Task: estimate the r²SCAN+U result for VPO4·2H2O in P2_1/c, monoclinic.
Answer: conduction-band density-of-states effective mass 4.4 m_0, conduction-band effective DOS at room temperature 2.3e+20 cm⁻³, energy offset of the next same-spin conduction band 0.00 eV, energy of the opposite-spin conduction band minimum above the CBM 1.30 eV, effective mass of holes 4.8 m_0 and hole density-of-states effective mass 4.8 m_0

Q: What does r²SCAN+U give for Ba2ZrMoO6 in I4/mmm?
A: The conduction-band density-of-states effective mass is 1.6 m_0, the conduction-band effective DOS at room temperature is 5.2e+19 cm⁻³, the energy offset of the next same-spin conduction band is 0.82 eV, the effective mass of holes is 4.6 m_0, the hole density-of-states effective mass is 9.4 m_0 and the 300 K effective density of valence-band states N_V is 7.3e+20 cm⁻³.

Task: estimate the r2SCAN result for CuRb2ClF3 in Aea2, orthorhombic.
Answer: conduction-band density-of-states effective mass 14 m_0, conduction-band effective DOS at room temperature 1.4e+21 cm⁻³, energy offset of the next same-spin conduction band 0.00 eV, energy of the opposite-spin conduction band minimum above the CBM 2.76 eV, effective mass of holes 5.8 m_0 and hole density-of-states effective mass 12 m_0

Task: estimate the r2SCAN result for NpLa2CaN4 in Fmm2, orthorhombic.
Answer: conduction-band density-of-states effective mass 0.72 m_0, conduction-band effective DOS at room temperature 1.5e+19 cm⁻³, energy offset of the next same-spin conduction band 0.68 eV, energy of the opposite-spin conduction band minimum above the CBM 0.22 eV, effective mass of holes 2.6 m_0 and hole density-of-states effective mass 4.1 m_0

Q: What does r²SCAN+U give for AlFeCuO4 in C222_1, orthorhombic?
A: The conduction-band density-of-states effective mass is 15 m_0, the conduction-band effective DOS at room temperature is 1.5e+21 cm⁻³, the energy offset of the next same-spin conduction band is 0.01 eV, the effective mass of holes is 6.2 m_0, the hole density-of-states effective mass is 5.9 m_0 and the 300 K effective density of valence-band states N_V is 3.6e+20 cm⁻³.

Q: What does r2SCAN give for C-type AlP3O9 in Cc?
A: The conduction-band density-of-states effective mass is 0.52 m_0, the conduction-band effective DOS at room temperature is 9.5e+18 cm⁻³, the energy separation to the next conduction band is 1.49 eV, the effective mass of holes is 12 m_0, the hole density-of-states effective mass is 16 m_0 and the 300 K effective density of valence-band states N_V is 1.5e+21 cm⁻³.

Task: estimate the r2SCAN result for NaP4N7 in Pmn2_1, orthorhombic.
Answer: conduction-band density-of-states effective mass 4.1 m_0, conduction-band effective DOS at room temperature 2e+20 cm⁻³, energy separation to the next conduction band 0.00 eV, effective mass of holes 3.9 m_0, hole density-of-states effective mass 7.2 m_0 and 300 K effective density of valence-band states N_V 4.9e+20 cm⁻³

Task: estimate the r2SCAN result for NaSc3H14P8O24 in P-1, triclinic.
Answer: conduction-band density-of-states effective mass 19 m_0, conduction-band effective DOS at room temperature 2e+21 cm⁻³, energy separation to the next conduction band 0.00 eV, effective mass of holes 30 m_0, hole density-of-states effective mass 16 m_0 and 300 K effective density of valence-band states N_V 1.7e+21 cm⁻³

Task: estimate the r2SCAN result for PuRb3F7 in Cm, monoclinic.
Answer: conduction-band density-of-states effective mass 33 m_0, conduction-band effective DOS at room temperature 4.8e+21 cm⁻³, energy offset of the next same-spin conduction band 0.01 eV, energy of the opposite-spin conduction band minimum above the CBM 1.00 eV, hole density-of-states effective mass 29 m_0 and 300 K effective density of valence-band states N_V 4e+21 cm⁻³

Task: estimate the r2SCAN result for InScSeS in R3m, rhombohedral.
Answer: conduction-band density-of-states effective mass 1.8 m_0, conduction-band effective DOS at room temperature 6.1e+19 cm⁻³, energy separation to the next conduction band 0.67 eV, effective mass of holes 0.34 m_0, hole density-of-states effective mass 0.48 m_0 and 300 K effective density of valence-band states N_V 8.4e+18 cm⁻³

Task: estimate the r2SCAN result for Sr2Sb2O7 in Imma.
Answer: conduction-band density-of-states effective mass 0.34 m_0, conduction-band effective DOS at room temperature 4.9e+18 cm⁻³, energy separation to the next conduction band 3.10 eV, effective mass of holes 2.1 m_0, hole density-of-states effective mass 3.5 m_0 and 300 K effective density of valence-band states N_V 1.6e+20 cm⁻³

Q: What does r²SCAN+rVV10 give for CrTeBr in P3m1, trigonal?
A: The conduction-band density-of-states effective mass is 1.7 m_0, the conduction-band effective DOS at room temperature is 5.7e+19 cm⁻³, the energy offset of the next same-spin conduction band is 0.41 eV, the energy of the opposite-spin conduction band minimum above the CBM is 1.01 eV, the effective mass of holes is 0.74 m_0 and the hole density-of-states effective mass is 1.2 m_0.

Task: estimate the r²SCAN+U result for Ni5Lu3O12 in Ia-3d, cubic.
Answer: conduction-band density-of-states effective mass 10 m_0, conduction-band effective DOS at room temperature 8.1e+20 cm⁻³, energy offset of the next same-spin conduction band 0.00 eV, effective mass of holes 5.3 m_0, hole density-of-states effective mass 6.8 m_0 and 300 K effective density of valence-band states N_V 4.4e+20 cm⁻³

Q: What does r²SCAN+rVV10 give for PuRbCl5 in C2/c, monoclinic?
A: The conduction-band density-of-states effective mass is 14 m_0, the conduction-band effective DOS at room temperature is 1.2e+21 cm⁻³, the energy offset of the next same-spin conduction band is 0.00 eV, the energy of the opposite-spin conduction band minimum above the CBM is 1.02 eV, the effective mass of holes is 4.4 m_0 and the hole density-of-states effective mass is 2.6 m_0.

Task: estimate the r²SCAN+U+rVV10 result for GaCoBrCl4 in P-1, triclinic.
Answer: conduction-band density-of-states effective mass 21 m_0, conduction-band effective DOS at room temperature 2.4e+21 cm⁻³, energy offset of the next same-spin conduction band 0.00 eV, effective mass of holes 2.3 m_0, hole density-of-states effective mass 4.6 m_0 and 300 K effective density of valence-band states N_V 2.5e+20 cm⁻³

Task: estimate the r2SCAN result for SrCuIrO6 in C2.
Answer: conduction-band density-of-states effective mass 7.9 m_0, conduction-band effective DOS at room temperature 5.6e+20 cm⁻³, energy offset of the next same-spin conduction band 0.04 eV, effective mass of holes 9.3 m_0, hole density-of-states effective mass 10 m_0 and 300 K effective density of valence-band states N_V 8e+20 cm⁻³

Q: What does r²SCAN+rVV10 give for C16H17NO5 in P-1?
A: The conduction-band density-of-states effective mass is 4.4 m_0, the conduction-band effective DOS at room temperature is 2.3e+20 cm⁻³, the energy separation to the next conduction band is 0.02 eV, the effective mass of holes is 11 m_0, the hole density-of-states effective mass is 7.3 m_0 and the 300 K effective density of valence-band states N_V is 4.9e+20 cm⁻³.

Q: What does r2SCAN give for Y5O10Te2Cl3 in C2/m, monoclinic?
A: The conduction-band density-of-states effective mass is 3.1 m_0, the conduction-band effective DOS at room temperature is 1.4e+20 cm⁻³, the energy separation to the next conduction band is 0.58 eV, the effective mass of holes is 2.2 m_0, the hole density-of-states effective mass is 7.6 m_0 and the 300 K effective density of valence-band states N_V is 5.2e+20 cm⁻³.

Task: estimate the r²SCAN+rVV10 result for HgCs2Cl2F2 in I4/mmm, tetragonal.
Answer: conduction-band density-of-states effective mass 0.59 m_0, conduction-band effective DOS at room temperature 1.1e+19 cm⁻³, energy separation to the next conduction band 3.56 eV, effective mass of holes 2.7 m_0, hole density-of-states effective mass 4.7 m_0 and 300 K effective density of valence-band states N_V 2.5e+20 cm⁻³

Task: estimate the r2SCAN result for AgCrSe2 in R3m.
Answer: conduction-band density-of-states effective mass 1.7 m_0, conduction-band effective DOS at room temperature 5.6e+19 cm⁻³, energy offset of the next same-spin conduction band 0.81 eV, effective mass of holes 0.99 m_0, hole density-of-states effective mass 1.4 m_0 and 300 K effective density of valence-band states N_V 4.3e+19 cm⁻³

Task: estimate the r²SCAN+U result for CaGe2VO7 in C2.
Answer: conduction-band density-of-states effective mass 5.5 m_0, conduction-band effective DOS at room temperature 3.3e+20 cm⁻³, energy offset of the next same-spin conduction band 0.03 eV, energy of the opposite-spin conduction band minimum above the CBM 0.81 eV, effective mass of holes 19 m_0 and hole density-of-states effective mass 15 m_0

Q: What does r²SCAN+rVV10 give for Na2MgSn2Se6 in C2/m?
A: The conduction-band density-of-states effective mass is 1.2 m_0, the conduction-band effective DOS at room temperature is 3.4e+19 cm⁻³, the energy separation to the next conduction band is 0.60 eV, the effective mass of holes is 0.63 m_0, the hole density-of-states effective mass is 3.7 m_0 and the 300 K effective density of valence-band states N_V is 1.8e+20 cm⁻³.

Q: What does r2SCAN give for Y2OSeF2 in P6_3/m, hexagonal?
A: The conduction-band density-of-states effective mass is 4.9 m_0, the conduction-band effective DOS at room temperature is 2.8e+20 cm⁻³, the energy separation to the next conduction band is 0.00 eV, the effective mass of holes is 1.2 m_0, the hole density-of-states effective mass is 5.7 m_0 and the 300 K effective density of valence-band states N_V is 3.4e+20 cm⁻³.

Q: What does r2SCAN give for PuPm3Na4S8 in R-3m, rhombohedral?
A: The conduction-band density-of-states effective mass is 9.0 m_0, the conduction-band effective DOS at room temperature is 6.8e+20 cm⁻³, the energy offset of the next same-spin conduction band is 0.03 eV, the energy of the opposite-spin conduction band minimum above the CBM is 0.42 eV, the hole density-of-states effective mass is 12 m_0 and the 300 K effective density of valence-band states N_V is 1.1e+21 cm⁻³.

Q: What does r2SCAN give for MgCO3 in Pnma?
A: The conduction-band density-of-states effective mass is 3.3 m_0, the conduction-band effective DOS at room temperature is 1.5e+20 cm⁻³, the energy separation to the next conduction band is 0.00 eV, the effective mass of holes is 5.2 m_0, the hole density-of-states effective mass is 9.6 m_0 and the 300 K effective density of valence-band states N_V is 7.5e+20 cm⁻³.

Task: estimate the r²SCAN+U result for FeBa2O3F in P4/nmm, tetragonal.
Answer: conduction-band density-of-states effective mass 17 m_0, conduction-band effective DOS at room temperature 1.7e+21 cm⁻³, energy offset of the next same-spin conduction band 0.00 eV, effective mass of holes 1.3 m_0, hole density-of-states effective mass 5.0 m_0 and 300 K effective density of valence-band states N_V 2.8e+20 cm⁻³

In experiments on SnSe (orthorhombic, distorted NaCl, Pnma), the hole mass is 0.15 m_e.
Task: estimate the r²SCAN+rVV10 result for tin selenide (SnSe) in I4mm, tetragonal.
Answer: conduction-band density-of-states effective mass 1.2 m_0, conduction-band effective DOS at room temperature 3.5e+19 cm⁻³, energy separation to the next conduction band 0.84 eV, effective mass of holes 0.15 m_0, hole density-of-states effective mass 1.0 m_0 and 300 K effective density of valence-band states N_V 2.7e+19 cm⁻³

Task: estimate the r2SCAN result for MgLiNaGe in F-43m, cubic.
Answer: conduction-band density-of-states effective mass 0.56 m_0, conduction-band effective DOS at room temperature 1.1e+19 cm⁻³, energy separation to the next conduction band 0.95 eV, effective mass of holes 0.28 m_0, hole density-of-states effective mass 1.3 m_0 and 300 K effective density of valence-band states N_V 3.6e+19 cm⁻³

Task: estimate the r2SCAN result for CaTe2O5 in Pbcn, orthorhombic.
Answer: conduction-band density-of-states effective mass 1.1 m_0, conduction-band effective DOS at room temperature 2.9e+19 cm⁻³, energy separation to the next conduction band 0.42 eV, effective mass of holes 1.0 m_0, hole density-of-states effective mass 1.4 m_0 and 300 K effective density of valence-band states N_V 4.1e+19 cm⁻³

Q: What does r²SCAN+U give for CrZnLiF6 in P-31c, trigonal?
A: The conduction-band density-of-states effective mass is 7.2 m_0, the conduction-band effective DOS at room temperature is 4.9e+20 cm⁻³, the energy offset of the next same-spin conduction band is 0.03 eV, the energy of the opposite-spin conduction band minimum above the CBM is 0.87 eV, the effective mass of holes is 21 m_0 and the hole density-of-states effective mass is 22 m_0.

Q: What does r²SCAN+rVV10 give for C8H7BrO2 in P2_1, monoclinic?
A: The conduction-band density-of-states effective mass is 5.5 m_0, the conduction-band effective DOS at room temperature is 3.2e+20 cm⁻³, the energy separation to the next conduction band is 0.00 eV, the effective mass of holes is 3.4 m_0, the hole density-of-states effective mass is 5.5 m_0 and the 300 K effective density of valence-band states N_V is 3.2e+20 cm⁻³.

Task: estimate the r²SCAN+rVV10 result for AgBi2SbS5 in Cmc21.
Answer: conduction-band density-of-states effective mass 0.32 m_0, conduction-band effective DOS at room temperature 4.6e+18 cm⁻³, energy separation to the next conduction band 0.40 eV, effective mass of holes 0.62 m_0, hole density-of-states effective mass 0.95 m_0 and 300 K effective density of valence-band states N_V 2.3e+19 cm⁻³